DFT results

Formula  Space group  Functional  Total magnetic moment per atom [μ_B/atom]
Sr2CaBiO6  R-3  r2SCAN  0.10